DFT results

Calculations on a freestanding (101)-oriented tetragonal HfO2 (P42/nmc) thin film with a thickness of 5 cation layers (indexed with a = 3.6 Å, b = 3.6 Å, c = 5.2 Å, coverage of 1 HF per 45 Å² on each surface) with r2SCAN+rVV10 (remark: not checked against measurements) yield a surface stress along the 7.13 Å cell edge (tensile positive) of 2.05 N/m, a transverse surface stress (90° to the 7.13 Å cell axis, tensile > 0) of 3.66 N/m and a shear surface stress along the 7.13 Å cell edge (absolute value) of 1.18 N/m.